Simulation summary

At the DFT-r2SCAN level, Au7Pt (Fm-3m) shows an electron-phonon resistivity at 300 K of 4 uOhm cm.
At the DFT-PBEsol level, ScZr3 (P-6m2) (in the YZr3 lattice) shows an electron-phonon resistivity at 300 K of 87 uOhm cm.
At the DFT-PBEsol level, HfNbCAl (P63mc) shows an electron-phonon resistivity at 300 K of 18 uOhm cm.
According to DFT-PBEsol, Ti3MoSi2Ge2 (Pmm2) has an electron-phonon resistivity at 300 K of 29 uOhm cm.
At the DFT-PBEsol level, Y2RhCdAl4 (Amm2) shows an electron-phonon resistivity at 300 K of 39 uOhm cm.
According to DFT-r2SCAN, TiW2Pt (Ama2) (remark: doubtful) has an electron-phonon resistivity at 300 K of 141 uOhm cm.
According to DFT-r2SCAN, TiNb2Ta2N5 (P3m1) has an electron-phonon resistivity at 300 K of 47 uOhm cm.
At the DFT-PBEsol level, Sc3RhGa2 (P4/mmm) (remark: doubtful: the k-mesh, or the interpolation on it, may be too coarse) shows an electron-phonon resistivity at 300 K of 32 uOhm cm.
At the DFT-PBEsol level, ZrPS (P4/nmm) shows an electron-phonon resistivity at 300 K of 32 uOhm cm.
At the DFT-r2SCAN level, WRuAl (I4mm) shows an electron-phonon resistivity at 300 K of 15 uOhm cm.
According to DFT-r2SCAN, La2PtNiZn4 (Amm2) has an electron-phonon resistivity at 300 K of 35 uOhm cm.
According to DFT-PBEsol, WMo2 (Cmme) (remark: doubtful) has an electron-phonon resistivity at 300 K of 6 uOhm cm.
According to DFT-r2SCAN, MgNiZn (Imma) (on the lattice of MgIrZn) has an electron-phonon resistivity at 300 K of 12 uOhm cm.
At the DFT-PBEsol level, Li3Te (Pm-3m) shows an electron-phonon resistivity at 300 K of 14 uOhm cm.
At the DFT-r2SCAN level, Zr2CSn (R-3m) (in the Ti2CSn lattice) shows an electron-phonon resistivity at 300 K of 13 uOhm cm.
At the DFT-r2SCAN level, ordered Hf0.5Zr0.5Si (Amm2) shows an electron-phonon resistivity at 300 K of 13 uOhm cm.
According to DFT-PBEsol, LuPd2Si2 (I4/mmm) has an electron-phonon resistivity at 300 K of 16 uOhm cm.
At the DFT-PBEsol level, CaCu (Pm-3m) (remark: doubtful: two programs disagree under PBEsol) shows an electron-phonon resistivity at 300 K of 12 uOhm cm.
At the DFT-PBEsol level, TiZr2Al (I4/mmm) shows an electron-phonon resistivity at 300 K of 43 uOhm cm.
According to DFT-PBEsol, beta-ZrSi (Cmcm) has an electron-phonon resistivity at 300 K of 12 uOhm cm. Experimentally, ZrSi (phase not stated) has a resistivity of 49 μΩ cm (298 K).
According to DFT-r2SCAN, TiAg2In (F-43m) has an electron-phonon resistivity at 300 K of 39 uOhm cm.
According to DFT-r2SCAN, CaYB4 (P6/mmm) (in the CaScB4 lattice) has an electron-phonon resistivity at 300 K of 26 uOhm cm.
According to DFT-r2SCAN, YAgCu (I4mm) has an electron-phonon resistivity at 300 K of 14 uOhm cm.
At the DFT-PBEsol level, V6MoRh (Cmmm) shows an electron-phonon resistivity at 300 K of 14 uOhm cm.